DFT results

We ran DFT-PBE on molybdenum iron phosphide (MoFeP) (Pnma) and found that its DOS within ~0.4 eV of EF is 0.803 states/eV per atom.